DFT results

According to RPBE, keithconnite (Pd20Te7) has a H adsorption energy (RPBE) of -0.41 eV and a RPBE adsorption energy of H relative to that of S of 0.67 eV.
At the RPBE level, the (10-11) facet of yttrium aluminum silicide (YAl2Si2) [P-3m1, no. 164] shows a H adsorption energy (RPBE) of -0.39 eV.
According to RPBE, the (001) surface of ErAgSb2 [P4/nmm] has a H adsorption energy (RPBE) of 0.11 eV.
At the RPBE level, the (100) facet of Mn-Ga compound MnGa2 [P4/mmm, no. 123] shows a H adsorption energy (RPBE) of -0.27 eV, a N adsorption energy (RPBE) of -0.09 eV and a RPBE adsorption energy of H relative to that of N of -0.18 eV.
At the RPBE level, the (001) facet of stannite Cu2HgGeTe4 shows a H adsorption energy (RPBE) of 1.12 eV.
At the RPBE level, the (100) facet of sodium thallium antimonide (Na2TlSb4) [Pbam, no. 55] (remark: relaxed again to a volume 9% larger than its try's) shows a H adsorption energy (RPBE) of 0.25 eV, a RPBE adsorption energy of OH of 0.03 eV and a RPBE-calculated ΔE_ads(H) − ΔE_ads(OH) of 0.22 eV.
According to RPBE, the (0001) facet of Hf-Nb-Ni compound HfNbNi6 [P-6m2, no. 187] has a H adsorption energy (RPBE) of -0.51 eV, a S adsorption energy (RPBE) of -2.139 eV and a RPBE adsorption energy of H relative to that of S of 1.63 eV.
According to RPBE, the (01-12) facet of Tb2SeS [R3m, no. 160] has a H adsorption energy (RPBE) of -0.75 eV, a RPBE adsorption energy of NH2 of -1.41 eV and a RPBE-calculated ΔE_ads(H) − ΔE_ads(NH2) of 0.66 eV.